Calculated properties

- As2SSe2 [R-3m]: DFT (LDA) bulk modulus B0 48 GPa